{"compound": "Rb₂AuH₅", "space_group": "I4mm", "method": "PET-MAD-S 1.6+D3(BJ) (machine-learned potential)", "remark": "without LO-TO splitting", "highest zone-center phonon [cm⁻¹]": 2114}
{"compound": "ScGaAl₂N₄", "space_group": "P2/m", "method": "PBEsol", "remark": "without LO-TO splitting", "highest zone-center phonon [cm⁻¹]": 715}
{"compound": "Ba2CoGa", "space_group": "R3m", "method": "HSE06", "remark": "without LO-TO splitting", "highest zone-center phonon [cm⁻¹]": 165}
{"compound": "Ga₆P₃As₂Sb", "space_group": "Pmm2", "method": "PET-MAD-S 1.6 (machine-learned potential)", "remark": "without LO-TO splitting", "highest zone-center phonon [cm⁻¹]": 366}
{"compound": "Fr₂MoCuI₆", "space_group": "Fm3̄m", "method": "HSE06", "remark": "not the ground state; without LO-TO splitting", "highest zone-center phonon [cm⁻¹]": 170}
{"compound": "MgZr₃N", "space_group": "Pm3̄m", "method": "HSE06", "remark": "without LO-TO splitting", "highest zone-center phonon [cm⁻¹]": 537}
{"compound": "RbAgTe", "space_group": "P63/mmc", "method": "GAM", "remark": "without LO-TO splitting", "highest zone-center phonon [cm⁻¹]": 101}
{"compound": "CdZn₃Se₂STe", "space_group": "Cm", "method": "LDA", "remark": "without LO-TO splitting", "highest zone-center phonon [cm⁻¹]": 287}